With HSE06 on r2SCAN geometries, we obtain for bulk GaP (F-43m) in which Be substitutes for 6.25% of the Ga (N_Be = 1.5×10²¹ cm⁻³) (periodic neutral impurities, r2SCAN lattice of the undoped host, spin-orbit coupling neglected) (remark: not checked against measurements) an E$_{c}$(L) − E$_{CBM}$ in the undoped host of 0.238 eV, a doping-induced shift of the L valley relative to the conduction band edge of -0.001 eV, an undoped-host Γ-valley offset E$_{Γ}$ − E$_{c}$ of 0.505 eV and a change in Γ-valley energy upon doping, measured from the conduction band edge of 0.007 eV.
Calculations on bulk GaSb (F-43m) in which O substitutes for 6.25% of the Sb (N_O = 1.1×10²¹ cm⁻³) (supercell with periodic neutral dopants, lattice constants from r2SCAN+rVV10 for the undoped host, 3m site, no spin-orbit) with HSE06 on r2SCAN geometries (remark: not checked against measurements; another form is close in energy, and other methods may prefer it; its carriers are neither clearly free nor bound) yield an E$_{c}$(L) − E$_{CBM}$ in the undoped host of 0.178 eV and an energy of the Δ valley (0.81 of the way from Γ to X) above the conduction band minimum in the undoped host of 0.527 eV.
Calculations on AlSb (F-43m) with Mg replacing 3.12% of the Al atoms (5.4×10²⁰ cm⁻³) (non-SOC calculation, ordered array of charge-neutral dopants, undoped r2SCAN+rVV10 cell parameters) with r²SCAN (remark: not checked against measurements) yield an E$_{c}$(L) − E$_{CBM}$ in the undoped host of 0.229 eV, a doping-induced shift of the L valley relative to the conduction band edge of 0.001 eV, an undoped-host Γ-valley offset E$_{Γ}$ − E$_{c}$ of 0.626 eV and a change in Γ-valley energy upon doping, measured from the conduction band edge of 0.031 eV.
Calculations on bulk GaP (F-43m) in which Ge substitutes for 6.25% of the P (N_Ge = 1.5×10²¹ cm⁻³) (periodic neutral impurities, r2SCAN lattice of the undoped host, spin-orbit coupling neglected) with HSE06 on r2SCAN geometries (remark: not checked against measurements) yield an E$_{c}$(L) − E$_{CBM}$ in the undoped host of 0.238 eV, a doping-induced shift of the L valley relative to the conduction band edge of 0.018 eV, an undoped-host Γ-valley offset E$_{Γ}$ − E$_{c}$ of 0.505 eV and a change in Γ-valley energy upon doping, measured from the conduction band edge of 0.091 eV.
With r²SCAN, we obtain for SiGe (F-43m) with Se replacing 1.56% of the Ge atoms (3.7×10²⁰ cm⁻³) (ordered alloy, periodic dopants in charge state q = 0, undoped lattice parameters from r2SCAN, w/o SOC) (remark: not checked against measurements; its carriers are neither clearly free nor bound) an E$_{c}$(L) − E$_{CBM}$ in the undoped host of 0.421 eV.
Calculations on SiGe (F-43m) with Se replacing 1.56% of the Si atoms (3.7×10²⁰ cm⁻³) (ordered alloy host, periodically repeated neutral impurities of -43m point symmetry, r2SCAN lattice of the dopant-free host, spin-orbit coupling not included) with LAK on r2SCAN geometries (remark: not checked against measurements; its carriers are neither clearly free nor bound) yield an E$_{c}$(L) − E$_{CBM}$ in the undoped host of 0.451 eV.
Calculations on AlSb (F-43m) with Te on 6.25% of the Sb sites (1.1×10²¹ cm⁻³) (periodic array of neutral dopants, at the undoped r2SCAN+rVV10 lattice, no spin-orbit coupling) with TASK on r2SCAN geometries (remark: not checked against measurements) yield an E$_{c}$(L) − E$_{CBM}$ in the undoped host of 0.373 eV, a doping-induced shift of the L valley relative to the conduction band edge of -0.006 eV, an undoped-host Γ-valley offset E$_{Γ}$ − E$_{c}$ of 0.956 eV and a change in Γ-valley energy upon doping, measured from the conduction band edge of -0.116 eV.
Calculations on GaP (F-43m) with In replacing 3.12% of the Ga atoms (7.7×10²⁰ cm⁻³) (periodic neutral impurities, r2SCAN lattice of the undoped host, spin-orbit coupling neglected) with HSE06 on r2SCAN geometries (remark: not checked against measurements) yield an E$_{c}$(L) − E$_{CBM}$ in the undoped host of 0.240 eV, a doping-induced shift of the L valley relative to the conduction band edge of 0.010 eV, an undoped-host Γ-valley offset E$_{Γ}$ − E$_{c}$ of 0.508 eV and a change in Γ-valley energy upon doping, measured from the conduction band edge of 0.021 eV.
Calculations on bulk SiGe (F-43m) in which O substitutes for 6.25% of the Ge (N_O = 1.5×10²¹ cm⁻³) (ordered alloy, periodic array of neutral dopants, at the undoped r2SCAN lattice, site symmetry mm2, no spin-orbit coupling) with r²SCAN (remark: not checked against measurements; the host is distorted throughout the cell; its carriers are neither clearly free nor bound) yield an E$_{c}$(L) − E$_{CBM}$ in the undoped host of 0.421 eV.
With TASK on r2SCAN geometries, we obtain for SiGe (F-43m) with Cd replacing 1.56% of the Ge atoms (3.7×10²⁰ cm⁻³) (ordered alloy, periodic dopants in charge state q = 0, undoped lattice parameters from r2SCAN, w/o SOC) (remark: not checked against measurements; its carriers are neither clearly free nor bound) an E$_{c}$(L) − E$_{CBM}$ in the undoped host of 0.541 eV and a doping-induced shift of the L valley relative to the conduction band edge of -0.010 eV.
With r²SCAN, we obtain for GaSb (F-43m) with Se replacing 1.56% of the Sb atoms (2.7×10²⁰ cm⁻³) (non-SOC calculation, ordered array of charge-neutral dopants, undoped r2SCAN+rVV10 cell parameters) (remark: not checked against measurements) an E$_{c}$(L) − E$_{CBM}$ in the undoped host of 0.194 eV, a doping-induced shift of the L valley relative to the conduction band edge of 0.209 eV and an energy of the Δ valley (0.81 of the way from Γ to X) above the conduction band minimum in the undoped host of 0.558 eV.